First-principles data

Pb2CuTeO6 (Fm-3m) by MACE-MPA-0 (machine-learned potential) (remark: doubtful: it relaxed to a cell whose proportions differ from the given one's by over 8%; without LO-TO splitting) -> ω_max(Γ) 643 cm-1